Calculated properties

compound  symmetry  method  density of states within about 0.2 eV of the Fermi level [states/eV per atom]
YAu5  F-43m, cubic  PBEsol+SOC  0.493